Simulation summary

| formula | space group | experiment | method | remark | result |
|---|---|---|---|---|---|
| PbFCl-type PrOCl | P4/nmm | - | HSE | - | optical permittivity ε_opt 3.91; index of refraction 1.98; optical birefringence 0.055; reflectance in the transparent region below the gap 0.108; electronic contribution to the polarizability 6.74 Å³ per formula unit |
| monoclinic CaW2O6 | C2/m, #12 | - | HSE | - | optical permittivity ε_opt 4.59; index of refraction 2.14; optical birefringence 0.608; reflectance in the transparent region below the gap 0.132; electronic contribution to the polarizability 15.5 Å³ per formula unit |
| BaTh(PO4)2 | C2/c | - | r²SCAN | - | optical permittivity ε_opt 3.15; phonon contribution to the static permittivity 11.3; index of refraction 1.77; optical birefringence 0.099; reflectance in the transparent region below the gap 0.078; electronic contribution to the polarizability 16.2 Å³ per formula unit |
| tetragonal K2NbCl6 (potassium hexachloroniobate(IV)) | P4/mnc, #128 | - | HSE | - | optical permittivity ε_opt 3.05; index of refraction 1.75; optical birefringence 0.018; reflectance in the transparent region below the gap 0.074; electronic contribution to the polarizability 23.0 Å³ per formula unit |
| triclinic Ba3Al4O9 | P-1, #2 | - | HSE | - | optical permittivity ε_opt 2.85; index of refraction 1.69; optical birefringence 0.013; reflectance in the transparent region below the gap 0.066; electronic contribution to the polarizability 23.2 Å³ per formula unit |
| monoclinic SrCoF6 | C2/m, #12 | - | r2SCAN+U and HSE06 | has imaginary modes | optical permittivity ε_opt 2.75; index of refraction 1.66; optical birefringence 0.079; reflectance in the transparent region below the gap 0.061; electronic contribution to the polarizability 8.54 Å³ per formula unit; highest infrared-active longitudinal optical mode frequency 706 cm^-1 |
| triclinic Sr6Nb2O11 | P1, #1 | - | HSE | - | optical permittivity ε_opt 3.58; index of refraction 1.89; optical birefringence 0.021; reflectance in the transparent region below the gap 0.095; electronic contribution to the polarizability 32.3 Å³ per formula unit |
| cubic InF3 (indium(III) fluoride) | Pm-3m, #221 | InF3 (R-3c): refractive index = 1.453 (at 589 nm, only one index listed) | HSE | - | optical permittivity ε_opt 1.96; index of refraction 1.40; optical birefringence 0.000; reflectance in the transparent region below the gap 0.028; electronic contribution to the polarizability 4.09 Å³ per formula unit |
| tetragonal Be2SeS | P-4m2, #115 | - | r²SCAN | - | optical permittivity ε_opt 5.27; phonon contribution to the static permittivity 2.06; index of refraction 2.29; optical birefringence 0.001; reflectance in the transparent region below the gap 0.154; electronic contribution to the polarizability 8.84 Å³ per formula unit |
| tetragonal Sr3Mn2O7 | I4/mmm, #139 | - | r2SCAN+U and PBEsol+U | - | optical permittivity ε_opt 7.50; phonon contribution to the static permittivity 24.3; index of refraction 2.74; optical birefringence 0.309; reflectance in the transparent region below the gap 0.216; electronic contribution to the polarizability 23.6 Å³ per formula unit |
| tetragonal FeSnSbO6 | P42nm, #102 | - | HSE | - | optical permittivity ε_opt 4.35; index of refraction 2.09; optical birefringence 0.117; reflectance in the transparent region below the gap 0.124; electronic contribution to the polarizability 13.0 Å³ per formula unit |
| Ca2ZrTiGe2O10 | P-1 | - | r²SCAN | - | optical permittivity ε_opt 3.94; phonon contribution to the static permittivity 17.1; index of refraction 1.99; optical birefringence 0.140; reflectance in the transparent region below the gap 0.109; electronic contribution to the polarizability 23.9 Å³ per formula unit |